formula  system  method  remark  result
gas-phase reaction Ru(C6H6) + Si(OH)(NH2)3 → RuH(OSi(NH2)3)(C6H6)  second reactant: a molecular model of a silanol on nitride; surface modeled: silicon nitride  PBE0-D3(BJ)//ωB97X-D3(BJ) (ωB97X-V for some structures)  not checked against measurements; another of the model's groups binds in the highest saddle, which may lie too low  activation enthalpy at 298 K (from separated reactants, triplet path) -3.0 kJ/mol
gas-phase reaction Cu(thd)2 + HF → CuF(thd) + Hthd  thd: 2,2,6,6-tetramethyl-3,5-heptanedionato  PBE0-D3(BJ)//ωB97M-V  not checked against measurements; the saddle lies below the separated products; the barrier from the reactants' complex may be much higher  activation enthalpy at 298 K (one step, from separated reactants) 5.5 kJ/mol
gas-phase reaction MoOCl4 + C6H5OH → Mo(OC6H5)(OH)Cl4  second reactant: a molecular model of a phenolic hydroxyl; surface modeled: an oxidised carbon mask, or a resist  ωB97M-V//ωB97X-D3(BJ)  not checked against measurements  activation enthalpy at 298 K (from separated reactants, singlet path) 109.7 kJ/mol
gas-phase reaction In(nPr)Cl2 → InHCl2 + propene  -  PBE0-D3(BJ)  not checked against measurements  activation enthalpy at 298 K (one step) 187.3 kJ/mol; activation entropy at 298 K and 1 bar (one step) -14 J/(mol K)
gas-phase reaction GeCl3(NHiPr) → GeCl3(NH2) + propene  -  ωB97M-V//PBE0-D3(BJ)  not checked against measurements  activation enthalpy at 298 K (one step) 285.4 kJ/mol; Gibbs energy of activation at 298 K and 1 bar (one step) 284 kJ/mol; Gibbs energy of activation at 500 K and 1 bar (one step) 283 kJ/mol; Gibbs energy of activation at 700 K and 1 bar (one step) 282 kJ/mol
gas-phase reaction Al(CH3CH(CH3)O)(C2H5)2 → AlH(CH3CH(CH3)O)(C2H5) + C2H4  -  ωB97M-V//PBE0-D3(BJ)  this method missed its lab check on main-group barriers  activation enthalpy at 298 K (one step) 150.3 kJ/mol
gas-phase reaction SnF4 + H2S → SnF3(SH) + HF  -  ωB97M-V//PBE0-D3(BJ)  not checked against measurements; the barrier from the reactants' complex may be much higher  activation enthalpy at 298 K (one step, from separated reactants) 11.4 kJ/mol; Gibbs energy of activation at 298 K and 1 bar (one step, from separated reactants) 52 kJ/mol; Gibbs energy of activation at 500 K and 1 bar (one step, from separated reactants) 81 kJ/mol; Gibbs energy of activation at 700 K and 1 bar (one step, from separated reactants) 110 kJ/mol
the gas-phase reaction GaCl2(NHEt) → GaCl2(NH2) + C2H4  -  ωB97M-V//PBE0-D3(BJ)  not checked against measurements  activation enthalpy at 298 K (one step) 317.6 kJ/mol; Gibbs energy of activation at 298 K and 1 bar (one step) 318 kJ/mol; Gibbs energy of activation at 500 K and 1 bar (one step) 318 kJ/mol; Gibbs energy of activation at 700 K and 1 bar (one step) 318 kJ/mol
gas-phase reaction Al(CH3O)I2 → AlHI2 + HCHO  -  RPBE//PBE0-D3(BJ)  the same calculation in ωB97M-V missed its lab check on main-group barriers; the saddle lies below the separated products  activation enthalpy at 298 K (one step) 167.2 kJ/mol
the gas-phase reaction SeHPh → Se + C6H6  -  r2SCAN-D4//PBE0-D3(BJ)  not checked against measurements; the program warned about an electronic state; the products need a change of spin  activation enthalpy at 298 K (one step) 188.4 kJ/mol
gas-phase reaction HfCp2Cl2 + SiF(OH)(OSiH3)2 → Hf(OSiF(OSiH3)2)Cp2Cl + HCl  second reactant: a molecular model of a silanol beside a fluoride; surface modeled: silica  PW6B95-D3(BJ)//ωB97X-D3(BJ)  not checked against measurements; the saddle lies below the separated products  activation enthalpy at 298 K (from separated reactants, singlet path) -7.7 kJ/mol
gas-phase protolysis WH2Cp2 + HCl → WH2CpCl + CpH  -  ωB97M-V//ωB97X-D3(BJ)  this method missed its lab check on activation energies; the saddle lies below the separated products; a far lower saddle may exist  activation enthalpy at 298 K (from separated reactants, singlet path) 110.7 kJ/mol
vapor-phase conversion of WCl5 and SiH2I2 into WCl4I and SiH2ClI by exchange of ligands  -  PW6B95-D3(BJ)//ωB97X-D3(BJ)  not checked against measurements; strong spin-orbit coupling is left out  activation enthalpy at 298 K (from separated reactants, doublet path) 36.8 kJ/mol
the gas-phase ligand exchange SiCl(CH3)3 + SiH2Cl2 → SiCl2(CH3)2 + SiH2ClCH3  -  CCSD(T)//ωB97X-D3(BJ)  not checked against measurements  activation enthalpy at 298 K (from separated reactants, singlet path) 243.6 kJ/mol
addition MoO2Br2(g) + H2(g) → MoH(O)(OH)Br2(g)  -  PW6B95-D3(BJ)//ωB97X-D3(BJ)  not checked against measurements  activation enthalpy at 298 K (from separated reactants, singlet path) 175.5 kJ/mol
the gas-phase reaction SiH2(NHtBu)2 + HF → SiHF(NHtBu)2 + H2  -  r2SCAN-D4//PBE0-D3(BJ)  not checked against measurements; the barrier from the reactants' complex may be much higher  activation enthalpy at 298 K (one step, from separated reactants) 86.4 kJ/mol